Computed values

Pb2InVO6 in Pmm2 was studied in HSE, where its calculated E$_{g}$^dir equals 2.361 eV.